DFT results

compound	space group	case	functional	remark	result
orthorhombic MgZnSn	Cmc2₁, No. 36	Ga replacing Zn (Ga_{Zn}), 1 in 8	GAM	-	N(E) within ~0.4 eV of EF 0.337 states/eV per atom
Nb2RuPd5	Pbam	neutral N interstitial, 32-atom cell	hybrid DFT (HSE06)	-	N(E) within ~0.4 eV of EF 0.314 states/eV per atom
tetragonal MgSc₂Zn	P4/mmm, No. 123	neutral antisite Zn on the Sc sublattice (Zn_{Sc}), 32-atom cell	r2SCAN+D3(BJ)	-	N(E) within ~0.4 eV of EF 0.825 states/eV per atom
monoclinic HfPt₂NiSi₄	Pm, No. 6	Al replacing Si (Al_{Si}) (next to 2 Ni), 1 in 16	vdW-DF2	-	N(E) within ~0.4 eV of EF 0.369 states/eV per atom
monoclinic Hf₂ZrNbS₈	Pm, No. 6	neutral interstitial S (Sᵢ), 24-atom cell	TASK	-	N(E) within ~0.4 eV of EF 0.098 states/eV per atom
fcc Au	-	Ru at a substitutional site (Ru_{Au}), 1 in 27	DFT (PBEsol)	-	N(E) within ~0.4 eV of EF 0.438 states/eV per atom
cubic ScMnFe₄	F4̄3m, No. 216	neutral Mn vacancy defect (v_{Mn}), 24-atom cell	DFT (r2SCAN)	-	N(E) within ~0.4 eV of EF 0.835 states/eV per atom; spin polarization near the Fermi level -58.33 %; total spin magnetic moment of the cell 48.66 μ_B; largest on-site spin moment 3.789 μ_B
V5RhSi2	P-4m2	Cu substituting for Rh, 1 in 4	hybrid DFT (HSE06)	-	N(E) within ~0.4 eV of EF 0.505 states/eV per atom
Zr₃AlC₂ MAX phase	P6₃/mmc, No. 194	Y replacing Zr (Y_{Zr}) (6-fold site), 1 in 18	r2SCAN-L	-	N(E) within ~0.4 eV of EF 0.309 states/eV per atom
TaMoS3Se	P3m1	neutral S vacancy (site 6 of 6), 36-atom cell	rVV10	-	N(E) within ~0.4 eV of EF 0.325 states/eV per atom
tetragonal TaIr₂Cu	P4/mmm, No. 123	neutral Cu vacancy defect (v_{Cu}), 32-atom cell	DFT (PBEsol)	-	N(E) within ~0.4 eV of EF 0.304 states/eV per atom
Ti2NbGe2	P4/mbm	neutral Ti vacancy, 40-atom cell	vdW-DF-cx	-	N(E) within ~0.4 eV of EF 0.607 states/eV per atom
YMgZn11	P1	far pair	TM	-	N(E) within ~0.4 eV of EF 0.241 states/eV per atom
tetragonal Pd₅AuAs	P4/mmm, No. 123	-	r2SCAN+SOC	-	N(E) within ~0.4 eV of EF 0.499 states/eV per atom
tetragonal Mg₇Al	I4/mmm, No. 139	-	OFR2	doubtful	N(E) within ~0.4 eV of EF 0.446 states/eV per atom
trigonal Pt₄S₂Se₅Te	P3m1, No. 156	neutral Pt vacancy defect (v_{Pt}) (site 3 of 4), 36-atom cell	HSE06+D3(BJ)	-	N(E) within ~0.4 eV of EF 0.246 states/eV per atom
orthorhombic Ba₃Sr	Cmcm, No. 63	neutral Ba vacancy defect (v_{Ba}) (next to 4 Ba and 4 Sr), 32-atom cell	HISS	-	N(E) within ~0.4 eV of EF 1.310 states/eV per atom
cubic Cs₂PbPdCl₆	Fm3̄m, No. 225	neutral O interstitial (Oᵢ), 40-atom cell	DFT (r2SCAN)	-	N(E) within ~0.4 eV of EF 0.344 states/eV per atom
tetragonal MgLaGa₂Al	I4̄m2, No. 119	-	hybrid DFT (HSE06)	-	N(E) within ~0.4 eV of EF 0.362 states/eV per atom
Ta3Nb5C4	P3m1	Sc substituting for Ta (site 1 of 3), 1 in 12	DFT (PBEsol)	-	N(E) within ~0.4 eV of EF 0.476 states/eV per atom
Ta4FeZn	P4/mcc	neutral Fe-on-Zn antisite, 24-atom cell	HSE12s	-	N(E) within ~0.4 eV of EF 0.753 states/eV per atom
CrCuAl2	P4/mmm	-	DFT (r2SCAN)	-	N(E) within ~0.4 eV of EF 0.464 states/eV per atom; spin polarization near the Fermi level 15.84 %; largest on-site spin moment 2.689 μ_B
rhombohedral Ti₅Al₂C₃	R3̄m, No. 166	Ge replacing Al (Ge_{Al}), 1 in 8	DFT (PBEsol)	-	N(E) within ~0.4 eV of EF 0.336 states/eV per atom
tetragonal YRuGa₅	P4/mmm, No. 123	neutral He interstitial (Heᵢ), 28-atom cell	hybrid DFT (HSE06)	-	N(E) within ~0.4 eV of EF 0.274 states/eV per atom
trigonal HfCoAl	P31m, No. 157	Ru replacing Co (Ru_{Co}) (9-fold site), 1 in 9	hybrid DFT (HSE06)	-	N(E) within ~0.4 eV of EF 0.488 states/eV per atom
tetragonal MgMoIr₂	P4/mmm, No. 123	-	vdW-DF	-	N(E) within ~0.4 eV of EF 0.584 states/eV per atom
Hf3Zr3NbN8	R-3m	neutral Hf interstitial, 30-atom cell	DFT (PBEsol)	-	N(E) within ~0.4 eV of EF 0.290 states/eV per atom
monoclinic Pd₄Ni₄Ge₅Si₃	Pm, No. 6	Cu replacing Ni (Cu_{Ni}) (next to 5 Ge, 3 Ni, 1 Pd and 1 Si), 1 in 8	hybrid DFT (HSE06)	-	N(E) within ~0.4 eV of EF 0.243 states/eV per atom
trigonal Ti₅Mo₃Al₄N₄	P3m1, No. 156	Ga replacing Al (Ga_{Al}) (site 3 of 4), 8.33% Ga	DFT-LDA	-	N(E) within ~0.4 eV of EF 0.551 states/eV per atom
La3Cu4P4	Immm	neutral O interstitial, 33-atom cell	HISS	-	N(E) within ~0.4 eV of EF 0.227 states/eV per atom
tetragonal Ti₄MnSe₈	I4̄m2, No. 119	-	DFT (PBEsol)	-	N(E) within ~0.4 eV of EF 0.645 states/eV per atom; spin polarization near the Fermi level 27.56 %; largest on-site spin moment 3.929 μ_B
trigonal AuInSb	P3m1, No. 156	neutral Au vacancy defect (v_{Au}), 27-atom cell	optB86b-vdW	-	N(E) within ~0.4 eV of EF 0.507 states/eV per atom